First-principles data

r2SCAN run on thorium at the coincidence interface of iridium (111) with silicon-terminated 3C-SiC(111), lowest-energy site, one solute atom per 0.77 nm², 4:3 surface unit cell match, twist angle 30°, SiC strain 1.9% and 1.9% (remark: an idealized interface, with no sites tried inside the SiC) finished: shortest Th-C distance from the solute = 2.58 Å, shortest Th-Ir distance from the solute = 2.76 Å, shortest Th-Si distance from the solute = 2.92 Å, Bader charge of the Th solute = 1.73 e, Hirshfeld magnetic moment of the Th solute = 0.00 μB, Voronoi volume of the Th solute = 16.2 Å³